Relaxed structures from a DFT study of Ge on As's site at the Ga core of the 90° Shockley partial in GaAs (F-43m)

They can include metastable forms and reference structures, such as a clean host or a free molecule. Learned potentials proposed many of the starting structures, and made any amorphous part.

The defect in the dipole's cell (As287Ga288Ge, charge +3), relaxed in r2SCAN:
576
Lattice="19.6274 -19.6999 0.0151 21.968 19.6999 -0.0305 0 0 16.0337" pbc="T T T"
Ga 22.72 -15.973 0.011
As 15.678 -13.539 0.009
Ga 17.994 -12.71 0.01
As 10.983 -10.27 0.02
As 17.967 -10.253 0.007
Ga 20.282 -9.429 0.005
As 20.322 -6.973 0.003
As 27.201 -6.969 -0.002
Ga 29.508 -6.188 0.018
Ga 8.663 -6.087 0.016
Ga 22.637 -6.142 0
As 22.759 -3.685 -0.003
As 29.565 -3.734 0.01
As 8.677 -3.588 0.019
Ga 3.853 -2.873 0.011
As 3.547 -0.407 0.038
Ga 13.814 0.444 0.01
As 35.447 2.821 -0.001
As 21.122 2.87 -0.009
As 7.588 3.067 0.006
Ga 16.564 3.684 -0.003
Ga 23.461 3.713 -0.01
Ga 37.757 3.706 -0.016
As 16.67 6.135 0.003
As 30.597 6.096 0.028
As 23.578 6.168 -0.006
Ga 32.935 6.941 -0.003
Ga 12.147 7.015 -0.009
Ga 18.978 6.965 -0.004
Ga 25.913 6.982 -0.001
As 12.138 9.435 -0.005
As 19.016 9.418 0
As 25.962 9.449 -0.005
Ga 14.439 10.219 0.028
Ga 21.318 10.255 -0.009
Ga 28.293 10.272 0.007
As 21.294 12.716 -0.014
As 28.3 12.755 -0.008
Ga 16.699 13.466 -0.011
Ga 23.6 13.541 -0.016
Ga 18.862 16.796 -0.025
Ga 7.779 0.682 0.116
Ga 30.581 3.611 0.082
As 14.412 12.653 0.068
Ga 31.878 -3.013 0.214
As 32.434 -0.625 0.723
As 34.73 -0.619 1.735
As 28.784 -0.472 1.945
Ga 24.309 0.43 1.927
Ga 10.943 0.698 1.893
As 16.989 -16.82 2.004
Ga 19.286 -15.981 2.009
As 19.168 -13.531 2.008
As 26.029 -13.436 2.007
Ga 14.468 -12.759 2.015
Ga 21.465 -12.702 2.01
As 14.468 -10.279 2.013
As 21.436 -10.251 2.005
As 28.302 -10.211 1.998
Ga 30.619 -9.483 2.007
Ga 9.816 -9.418 2.027
Ga 16.798 -9.443 2.014
Ga 23.731 -9.413 2.007
As 30.611 -7.063 2.009
As 16.842 -6.974 2.016
As 23.766 -6.966 2.003
As 9.841 -6.923 2.022
Ga 19.176 -6.154 2.009
Ga 26.07 -6.157 2
Ga 12.203 -6.145 1.99
As 5.079 -3.657 2.018
As 12.293 -3.684 1.951
As 19.3 -3.694 2.011
As 26.163 -3.705 1.995
Ga 35.114 -3.036 2.004
Ga 14.68 -2.862 1.993
Ga 21.636 -2.857 1.997
Ga 28.47 -2.926 2.01
Ga 7.417 -2.809 2.028
As 15.028 -0.412 1.979
As 21.948 -0.409 1.976
Ga 17.378 0.407 1.986
Ga 39.295 0.431 1.951
As 4.231 2.894 2.005
As 17.672 2.854 1.997
As 24.621 2.875 1.982
As 10.88 3.085 2.026
Ga 34.153 3.564 2.004
Ga 19.994 3.695 1.991
Ga 26.999 3.667 1.993
Ga 6.441 3.847 2.034
Ga 13.218 3.782 1.999
As 20.112 6.148 1.998
As 27.081 6.136 1.996
As 34.099 6.062 1.992
As 13.254 6.21 2.004
Ga 29.43 6.931 2.036
Ga 15.565 6.975 2.008
Ga 22.428 6.986 1.996
Ga 8.686 7.072 1.975
As 15.579 9.411 2.024
As 22.475 9.446 1.996
As 29.462 9.42 2.012
Ga 17.873 10.235 2.004
Ga 24.794 10.271 1.996
As 17.841 12.683 2.002
As 24.783 12.738 1.989
Ga 20.128 13.52 1.99
Ga 27.105 13.569 1.994
As 20.025 15.976 1.976
Ga 22.306 16.814 1.97
As 21.999 19.274 1.951
Ga 32.898 -6.293 2.115
Ga 4.679 0.461 2.051
As 31.705 2.768 2.134
As 32.861 -3.866 2.239
As 7.136 -0.324 2.205
Ga 31.03 0.395 2.449
As 11.714 -0.412 3.885
As 38.093 -0.434 3.895
Ga 27.634 0.406 3.899
Ga 35.703 0.411 3.869
As 20.433 -16.822 4.012
Ga 22.709 -15.975 4.028
As 15.675 -13.551 4.013
As 22.609 -13.529 4.015
Ga 17.993 -12.72 4.011
Ga 24.883 -12.675 4.028
As 10.982 -10.281 4.025
As 17.97 -10.262 4.011
As 24.856 -10.24 4.015
Ga 13.311 -9.432 4.021
Ga 20.284 -9.435 4.01
Ga 27.149 -9.442 4.007
As 13.344 -6.951 4.02
As 20.326 -6.979 4.008
As 27.157 -7.018 4.006
Ga 29.47 -6.32 4.012
Ga 15.688 -6.131 4.022
Ga 22.636 -6.143 4.006
Ga 8.673 -6.045 4.027
As 29.463 -3.909 3.998
As 36.249 -3.768 4.025
As 15.787 -3.659 4.036
As 22.754 -3.69 3.999
As 8.691 -3.526 4.035
Ga 3.809 -2.882 4.004
Ga 18.16 -2.858 4.014
Ga 25.069 -2.868 3.995
Ga 11.155 -2.836 3.952
As 3.47 -0.422 3.985
As 18.442 -0.408 4.03
As 25.329 -0.417 3.968
Ga 1.138 0.429 3.97
Ga 14.034 0.426 4.036
Ga 20.816 0.423 3.994
As 28.138 2.827 4.02
As 14.274 2.878 3.99
As 21.125 2.869 3.992
As 35.418 2.851 3.99
As 7.545 3.042 4.024
Ga 16.581 3.694 4.005
Ga 23.467 3.701 3.987
Ga 37.754 3.693 3.971
As 16.673 6.143 4.012
As 23.582 6.161 3.995
As 9.823 6.329 3.986
Ga 32.936 6.926 4.006
Ga 12.14 7.035 4.01
Ga 18.979 6.964 4.003
Ga 25.917 6.979 3.996
As 19.013 9.414 4.004
As 25.966 9.449 3.996
As 12.135 9.457 4.009
Ga 14.447 10.203 4.037
Ga 21.313 10.25 4
Ga 28.298 10.28 4.007
As 21.284 12.706 3.994
As 28.308 12.768 3.997
Ga 16.699 13.483 4.014
Ga 23.586 13.529 3.989
As 23.479 15.986 3.975
Ga 18.865 16.815 3.971
Ga 30.564 3.603 4.129
Ga 9.786 3.932 4.051
As 30.59 6.088 4.069
As 14.431 12.629 4.076
Ga 31.673 -3.038 4.242
Ga 8.086 0.674 4.346
As 31.152 -0.636 4.769
Ga 10.274 0.643 5.498
As 28.847 -0.617 5.757
As 34.791 -0.483 5.92
Ga 39.252 0.415 5.911
As 10.929 2.971 5.949
As 21.981 19.279 5.936
As 16.957 -16.833 6.01
Ga 19.26 -15.994 6.014
As 19.154 -13.542 6.017
As 26.027 -13.468 6.037
Ga 14.508 -12.722 6.023
Ga 21.453 -12.71 6.019
As 14.49 -10.256 6.019
As 21.427 -10.259 6.016
As 28.298 -10.206 6.017
Ga 30.613 -9.466 6.03
Ga 9.816 -9.423 6.027
Ga 16.816 -9.433 6.015
Ga 23.721 -9.42 6.017
As 16.858 -6.972 6.012
As 23.753 -6.977 6.013
As 30.61 -7.04 6.037
As 9.83 -6.929 6.027
Ga 19.188 -6.151 6.011
Ga 26.057 -6.184 6.013
Ga 12.176 -6.089 6.024
As 5.001 -3.715 6.008
As 19.312 -3.695 6.006
As 26.126 -3.743 6.008
As 12.228 -3.594 6.034
Ga 28.428 -3.02 5.984
Ga 21.645 -2.857 6.004
Ga 35.092 -2.945 6.014
Ga 7.298 -2.833 6.01
As 21.937 -0.408 5.999
Ga 4.452 0.432 6.035
Ga 24.271 0.441 5.986
As 4.209 2.889 6.018
As 17.684 2.861 6.01
As 24.598 2.883 6.001
Ga 20.005 3.69 6
Ga 26.962 3.693 5.995
Ga 34.235 3.679 6.034
Ga 6.45 3.799 6.037
Ga 13.224 3.751 5.998
As 20.115 6.147 6.006
As 34.154 6.14 6.008
As 13.255 6.187 5.999
As 27.067 6.153 6.009
Ga 15.56 6.973 6.02
Ga 22.429 6.974 6
Ga 29.413 6.956 6.045
Ga 8.677 7.074 5.999
As 15.578 9.41 6.038
As 22.467 9.431 6.002
As 29.453 9.434 6.018
Ga 17.876 10.225 6.009
Ga 24.783 10.246 6.001
As 17.848 12.668 6.006
As 24.754 12.707 5.994
Ga 20.126 13.526 5.996
Ga 27.068 13.524 5.993
As 20.018 15.983 5.981
Ga 22.299 16.819 5.977
Ga 32.908 -6.283 6.09
Ga 14.638 -2.801 6.053
As 6.722 -0.415 6.054
Ga 17.306 0.419 6.058
As 31.906 2.818 6.148
As 32.877 -3.852 6.169
As 14.907 -0.344 6.175
Ga 32.559 0.439 6.455
As 10.134 -0.406 7.727
Ga 10.817 -2.804 7.937
As 25.488 -0.412 7.925
Ga 27.887 0.42 7.89
Ga 35.944 0.384 7.878
Ga 9.848 3.835 7.941
As 20.414 -16.826 8.023
Ga 22.689 -15.975 8.019
As 15.681 -13.549 8.027
As 22.608 -13.524 8.024
Ga 17.995 -12.717 8.025
Ga 24.88 -12.649 8.02
As 10.981 -10.271 8.035
As 17.971 -10.259 8.02
As 24.87 -10.212 8.022
Ga 13.312 -9.434 8.021
Ga 20.284 -9.431 8.02
Ga 27.17 -9.401 8.02
As 13.355 -6.954 8.007
As 20.328 -6.974 8.016
As 27.199 -6.962 8.022
Ga 8.595 -6.154 8.026
Ga 15.703 -6.152 8.016
Ga 29.509 -6.188 8.034
Ga 22.64 -6.138 8.016
As 36.242 -3.793 8.002
As 8.508 -3.688 8.016
As 15.824 -3.691 8.01
As 22.763 -3.681 8.009
As 29.568 -3.734 8.026
Ga 3.802 -2.891 8.018
Ga 18.184 -2.871 8.013
Ga 25.082 -2.852 8.006
As 3.403 -0.437 8.044
As 18.491 -0.424 8.016
As 38.248 -0.439 7.961
Ga 1.072 0.418 8.017
Ga 7.858 0.436 8.014
Ga 20.824 0.425 7.998
As 35.446 2.816 8.017
As 7.619 2.906 7.992
As 21.123 2.87 8.01
As 28.174 2.857 7.978
As 14.354 3.001 8.014
Ga 23.459 3.707 8.007
Ga 37.756 3.697 8.002
Ga 16.641 3.756 8.013
As 30.596 6.095 8.043
As 16.706 6.188 8.022
As 23.572 6.16 8.011
As 9.829 6.253 7.975
Ga 32.936 6.939 8.013
Ga 12.136 7.01 7.996
Ga 19.003 6.992 8.012
Ga 25.905 6.966 8.015
As 12.135 9.432 8.005
As 19.023 9.437 8.017
As 25.943 9.427 8.011
Ga 14.437 10.218 8.042
Ga 28.27 10.238 8.023
Ga 21.321 10.259 8.007
As 21.283 12.713 8.003
As 28.246 12.705 8.005
Ga 16.7 13.467 8.005
Ga 23.584 13.528 7.999
As 23.472 15.985 7.989
Ga 18.865 16.796 7.993
Ga 30.58 3.611 8.097
As 14.412 12.653 8.084
Ga 31.882 -3.013 8.23
Ga 13.866 0.621 8.26
As 32.44 -0.625 8.74
Ga 11.611 0.674 9.296
As 34.735 -0.621 9.754
As 12.229 -3.56 9.901
Ga 24.32 0.432 9.94
As 10.983 2.984 9.897
Ga 6.458 3.788 9.936
As 16.981 -16.826 10.029
Ga 19.276 -15.983 10.03
As 19.164 -13.534 10.029
As 26.032 -13.479 10.006
Ga 14.469 -12.766 10.028
Ga 21.459 -12.701 10.025
As 14.472 -10.287 10.02
As 21.434 -10.25 10.024
As 28.301 -10.231 10.013
Ga 16.802 -9.451 10.024
Ga 30.615 -9.489 10.019
Ga 9.818 -9.419 10.042
Ga 23.728 -9.408 10.023
As 30.609 -7.068 10.025
As 16.851 -6.985 10.021
As 23.765 -6.962 10.021
As 9.835 -6.923 10.023
Ga 19.183 -6.16 10.02
Ga 26.07 -6.152 10.021
Ga 12.178 -6.065 9.976
As 5.011 -3.708 10.033
As 19.314 -3.7 10.017
As 26.163 -3.701 10.013
Ga 35.116 -3.039 10.023
Ga 21.647 -2.855 10.01
Ga 28.471 -2.926 10.026
Ga 14.675 -2.832 9.994
As 28.782 -0.471 9.959
As 21.966 -0.408 9.984
Ga 4.518 0.438 10.027
Ga 17.454 0.418 10.05
Ga 39.287 0.425 9.993
As 4.218 2.887 10.005
As 17.696 2.868 10.021
As 24.623 2.876 10.001
Ga 34.152 3.562 10.022
Ga 20.009 3.699 10.019
Ga 27 3.668 10.011
Ga 13.23 3.861 9.984
As 27.08 6.135 10.014
As 34.098 6.06 10.009
As 20.119 6.152 10.017
As 13.273 6.267 10.017
Ga 8.687 7.047 9.969
Ga 15.584 7.003 10.026
Ga 22.43 6.982 10.016
As 15.587 9.432 10.041
As 22.468 9.439 10.015
As 29.461 9.418 10.027
Ga 17.88 10.247 10.023
Ga 24.783 10.254 10.014
As 17.842 12.692 10.022
As 24.756 12.715 10.008
Ga 20.129 13.523 10.012
Ga 27.073 13.528 10.011
As 20.022 15.977 10
Ga 22.302 16.813 9.998
As 21.987 19.272 10.01
Ga 32.898 -6.296 10.131
Ga 7.335 -2.9 10.063
As 6.883 -0.437 10.056
As 15.138 -0.407 10.064
Ga 29.431 6.93 10.055
As 31.703 2.768 10.151
As 32.861 -3.868 10.256
Ga 31.03 0.395 10.464
As 11.51 -0.313 11.683
As 38.087 -0.435 11.931
Ga 27.636 0.407 11.915
Ga 35.698 0.41 11.893
Ga 9.897 3.834 11.898
As 20.44 -16.822 12.034
Ga 22.714 -15.973 12.026
As 15.674 -13.552 12.031
As 22.609 -13.529 12.031
Ga 17.991 -12.72 12.029
Ga 24.884 -12.681 12.013
As 10.982 -10.28 12.04
As 17.969 -10.264 12.028
As 24.858 -10.245 12.022
Ga 27.153 -9.451 12.018
Ga 13.31 -9.428 12.012
Ga 20.283 -9.436 12.027
As 20.326 -6.98 12.024
As 27.157 -7.024 12.023
As 13.345 -6.944 11.983
Ga 29.469 -6.323 12.028
Ga 8.677 -6.067 12.033
Ga 15.697 -6.148 12.019
Ga 22.636 -6.142 12.023
As 29.461 -3.911 12.015
As 36.248 -3.77 12.047
As 15.808 -3.685 12.009
As 22.756 -3.689 12.016
As 8.709 -3.551 12.024
Ga 3.818 -2.892 12.04
Ga 18.179 -2.87 12.017
Ga 25.07 -2.864 12.013
Ga 11.16 -2.771 11.968
As 25.333 -0.413 11.986
Ga 1.146 0.428 12.031
Ga 13.956 0.421 12.023
Ga 20.877 0.423 12.019
Ga 7.588 0.696 12.026
As 28.139 2.828 12.038
As 14.253 2.886 11.983
As 21.136 2.873 12.02
As 35.416 2.851 12.01
As 7.59 3.074 11.989
Ga 16.57 3.69 12.017
Ga 23.474 3.705 12.011
Ga 37.752 3.692 11.993
As 16.674 6.142 12.028
As 23.586 6.163 12.016
As 9.834 6.255 11.965
Ga 32.936 6.927 12.022
Ga 12.134 7.038 12.015
Ga 18.98 6.964 12.02
Ga 25.919 6.98 12.016
As 19.015 9.416 12.022
As 25.966 9.449 12.015
As 12.127 9.458 12.027
Ga 21.315 10.25 12.02
Ga 28.298 10.276 12.024
As 21.285 12.707 12.016
As 28.307 12.763 12.01
Ga 16.697 13.481 12.034
Ga 23.588 13.528 12.013
As 23.484 15.986 12.005
Ga 18.863 16.814 11.996
As 3.492 -0.427 12.057
As 18.534 -0.425 12.05
Ga 30.564 3.604 12.147
As 30.591 6.089 12.088
Ga 14.444 10.201 12.054
As 14.428 12.627 12.095
Ga 31.672 -3.039 12.259
As 31.149 -0.637 12.784
As 28.845 -0.619 13.774
Ga 10.957 0.702 13.793
As 34.781 -0.484 13.939
Ga 39.257 0.42 13.943
As 16.965 -16.827 14.031
Ga 19.27 -15.99 14.034
As 19.156 -13.539 14.037
As 26.036 -13.443 14.031
Ga 14.505 -12.716 14.034
Ga 21.455 -12.709 14.036
As 14.485 -10.25 14.022
As 21.426 -10.258 14.034
As 28.308 -10.229 14.021
Ga 30.615 -9.465 14.05
Ga 9.819 -9.42 14.047
Ga 16.813 -9.435 14.03
Ga 23.722 -9.424 14.027
As 16.856 -6.976 14.024
As 23.752 -6.979 14.028
As 9.845 -6.925 14.038
Ga 19.186 -6.156 14.027
Ga 26.056 -6.186 14.028
Ga 12.201 -6.128 14.001
As 5.067 -3.68 14.036
As 12.282 -3.657 13.986
As 19.314 -3.7 14.022
As 26.124 -3.744 14.025
Ga 28.425 -3.021 14
Ga 7.417 -2.895 14.037
Ga 14.672 -2.862 14.024
Ga 21.648 -2.859 14.023
Ga 35.087 -2.946 14.032
As 21.962 -0.413 14.031
Ga 17.367 0.41 14.032
Ga 24.288 0.443 14.013
Ga 4.595 0.452 14.05
As 4.239 2.895 14.019
As 17.667 2.856 14.024
As 24.606 2.885 14.023
As 10.915 3.082 13.959
Ga 19.996 3.693 14.021
Ga 26.967 3.696 14.016
Ga 6.456 3.839 14.018
Ga 13.25 3.788 13.995
As 20.113 6.148 14.024
As 34.152 6.142 14.025
As 13.259 6.213 14.014
As 27.07 6.156 14.028
Ga 8.704 7.044 13.985
Ga 15.568 6.98 14.034
Ga 22.431 6.98 14.02
As 22.475 9.439 14.022
As 29.458 9.439 14.037
Ga 17.878 10.226 14.027
Ga 24.795 10.261 14.02
As 17.851 12.669 14.026
As 24.779 12.727 14.015
Ga 20.13 13.528 14.017
Ga 27.101 13.547 14.016
As 20.025 15.986 14.004
Ga 22.308 16.821 14.005
As 21.992 19.28 13.982
As 30.608 -7.041 14.056
Ga 32.906 -6.284 14.109
As 7.051 -0.401 14.1
As 14.991 -0.408 14.064
Ga 34.233 3.681 14.052
Ga 29.416 6.96 14.065
As 15.581 9.414 14.057
As 32.873 -3.853 14.187
As 31.905 2.819 14.166
Ga 32.552 0.44 14.472
Ge 11.346 -0.424 15.868
Ga 27.889 0.419 15.911
Ga 35.935 0.388 15.892
As 20.444 -16.82 16.035
As 22.618 -13.523 16.038
Ga 24.886 -12.645 16.037
As 24.874 -10.21 16.032
Ga 13.317 -9.442 16.033
Ga 27.177 -9.41 16.025
As 13.359 -6.971 16.015
Ga 15.704 -6.16 16.032
As 36.239 -3.794 16.018
As 15.826 -3.699 16.025
Ga 18.184 -2.878 16.028
Ga 25.079 -2.855 16.024
Ga 11.095 -2.842 15.992
As 18.49 -0.429 16.025
As 25.492 -0.415 15.952
As 38.234 -0.441 15.975
Ga 1.155 0.429 16.023
Ga 20.824 0.423 16.016
As 14.238 2.882 16.021
As 28.176 2.856 15.996
Ga 9.863 3.877 16.011
As 9.833 6.284 16.004
As 23.509 16.003 16.005
